When extra H atom at an interstitial site near the amorphous HfO$_{2}$/amorphous SiO$_{2}$ interface (d = 0.8 Å from interface 1 into a-HfO$_{2}$, bonding: 1 O (q = +1), 2 Hf (q = -1)) is calculated with HSE06 hybrid DFT (remark: one site in one model), the total spin magnetization in charge state +1 is 0.00 μB, the shortest bond length of the H atom, to O, charge state +1 is 0.963 Å and the IAO partial charge on H (charge state +1) is 0.41 e. We ran HSE06 hybrid DFT on an O vacancy near the interface of GeO2 on Ge(001) (0.4 Å into the amorphous GeO2 from interface 1, at a site bonded to 2 Ge) (remark: one site in one model) and found that its total spin magnetization in charge state +1 is 1 μB, its d$_{min}$(Ge–Ge) across the vacancy, q = +1 is 4.68 Å and its highest Hirshfeld atomic spin density, on Ge, q = +1 is 0.47 μB. When interstitial O near the interface of Al2SiO5 on GaN(0001) (0.0 Å into the amorphous Al2SiO5 from interface 2, the N face, (000-1), of GaN against Al2SiO5, bonded to 1 Al + 3 Ga at charge +2, bonded to 1 Ga + 2 Si at charge -2) is calculated with HSE06 hybrid DFT (remark: one site in one model), the total spin magnetization in charge state -2 is 0.00 μB, the shortest bond length of the O atom, to Si, charge state -2 is 1.593 Å and the IAO partial charge on O (charge state -2) is -0.88 e. When one boron atom on suspended defect-free monolayer 1H-WS$_{2}$ (activated complex for permeation) is calculated with RPBE-D3(0) on r2SCAN+rVV10 geometries (remark: bonds of the sheet break open), the M$_{tot}$ (spin) is 1 μB. We ran HSE06 hybrid DFT on interstitial hydrogen close to the interface between HfO$_{2}$ and GaN(0001) (N-face (000-1) GaN against HfO$_{2}$, interface 2, 0.1 Å into the GaN, neighbours 1 N (charge +1) or 2 Hf (charge -1)) (remark: one site in one model; the H stays a proton, with its electrons on the stack's own atoms) and found that its total spin magnetization in charge state 0 is 1 μB, its shortest bond length of the H atom, to N, charge state 0 is 1.025 Å, its IAO partial charge on H (charge state 0) is 0.27 e and its highest Hirshfeld atomic spin density, on Hf, q = 0 is 0.33 μB. We ran HSE06 hybrid DFT on a Si dangling bond (backed by three C) with added O near the interface of nitrided SiO2 on the polar faces of 4H-SiC (interface 1 of nitrided SiO$_{2}$ on Si-face 4H-SiC (0001), 0.7 Å into the 4H-SiC) (remark: one site in one model; the passivant also bonds to other atoms) and found that its total spin magnetization in charge state +1 is 0.00 μB, its shortest bond length of the O atom, to N, charge state +1 is 1.467 Å and its IAO partial charge on O (charge state +1) is -0.54 e. We ran HSE06 hybrid DFT on near-interfacial V_O defect containing 2 added H atoms, a-SiO$_{2}$ on a-InGaZnO$_{4}$ (at a depth of 5.6 Å in amorphous SiO$_{2}$ from interface 2) (remark: one site in one model; the passivant doesn't stay bonded at the defect; its depth differs with its charge) and found that its total spin magnetization in charge state +4 is 0.00 μB. When an N vacancy near the interface of Si3N4 on Si(111) (0.8 Å into the amorphous Si3N4 from interface 1, at a site bonded to 3 Si) is calculated with HSE06 hybrid DFT (remark: one site in one model), the total spin magnetization in charge state +1 is 0.00 μB and the d$_{min}$(Si–Si) across the vacancy, q = +1 is 2.47 Å.